{"formula": "SrAgMgF6", "sg": "P42nm, #102", "xc": "r2SCAN", "shortest Mg–F distance [Å]": 1.95, "shortest Ag–F distance [Å]": 2.11, "shortest Sr–F distance [Å]": 2.32}
{"formula": "Ca2LaCu2GaO7", "sg": "Ima2, #46", "xc": "r2SCAN", "shortest Ga–O distance [Å]": 1.81, "shortest Cu–O distance [Å]": 1.93, "shortest Ca–O distance [Å]": 2.29, "shortest La–O distance [Å]": 2.46}
{"formula": "Ca4InAl", "sg": "C2/c", "xc": "r2SCAN", "shortest Al–Al distance [Å]": 2.95, "shortest Ca–Al distance [Å]": 3.16, "shortest Ca–In distance [Å]": 3.31}
{"formula": "C3H11IN2", "sg": "P21/c, #14", "xc": "r2SCAN+rVV10", "shortest H–N distance [Å]": 1.02, "shortest C–H distance [Å]": 1.09, "shortest H–I distance [Å]": 2.55}
{"formula": "TiNiZn3", "sg": "Pm-3m", "xc": "r2SCAN", "shortest Ni–Zn distance [Å]": 2.48, "shortest Ti–Zn distance [Å]": 2.65, "shortest Zn–Zn distance [Å]": 2.65}
{"formula": "YIn3Te6", "sg": "P21/m, #11", "xc": "r2SCAN+rVV10", "shortest In–Te distance [Å]": 2.88, "shortest Y–Te distance [Å]": 3.11}
{"formula": "MnVO3", "sg": "Cmcm", "xc": "r2SCAN+U", "shortest V–O distance [Å]": 1.66, "shortest Mn–O distance [Å]": 1.98}
{"formula": "Li3LaI6", "sg": "C2", "xc": "r2SCAN+rVV10", "shortest Li–I distance [Å]": 2.94, "shortest La–I distance [Å]": 3.15}
{"formula": "SbOF3", "sg": "Cmcm, #63", "xc": "r2SCAN+rVV10", "shortest Sb–F distance [Å]": 1.86, "shortest Sb–O distance [Å]": 1.87}
{"formula": "NaLi2SbCl8", "sg": "P-1, #2", "xc": "r2SCAN+rVV10", "shortest Li–Cl distance [Å]": 2.29, "shortest Sb–Cl distance [Å]": 2.38, "shortest Na–Cl distance [Å]": 2.60}
{"formula": "Sr2MnPt7P3", "sg": "I-4m2, #119", "xc": "r2SCAN", "shortest Pt–P distance [Å]": 2.35, "shortest Mn–Pt distance [Å]": 2.80, "shortest Pt–Pt distance [Å]": 2.80, "shortest Sr–P distance [Å]": 3.08}
{"formula": "Rb2Co2NpS4", "sg": "C2/m", "xc": "r2SCAN", "shortest Co–S distance [Å]": 2.34, "shortest Np–S distance [Å]": 2.76, "shortest Rb–S distance [Å]": 3.33}
{"formula": "Cu2AgAu9", "sg": "P4/mmm, #123", "xc": "r2SCAN", "shortest Cu–Au distance [Å]": 2.82, "shortest Au–Au distance [Å]": 2.83, "shortest Ag–Au distance [Å]": 2.86}
{"formula": "Co2AsP", "sg": "Pmn21, #31", "xc": "r2SCAN", "shortest Co–P distance [Å]": 2.20, "shortest Co–As distance [Å]": 2.29}
{"formula": "V3WFe2", "sg": "P4/mmm, #123", "xc": "r2SCAN", "shortest V–Fe distance [Å]": 2.57, "shortest V–W distance [Å]": 2.62}
{"formula": "TaNb6In", "sg": "Pm-3, #200", "xc": "r2SCAN", "shortest Nb–Nb distance [Å]": 2.57, "shortest Ta–Nb distance [Å]": 2.94, "shortest Nb–In distance [Å]": 2.97}